First-principles data

crystal & symmetry & case & functional & formation energy [eV per atom] \\
\hline
Al2SeS3 & P-1 & no spin & r2SCAN+rVV10 & -0.86 \\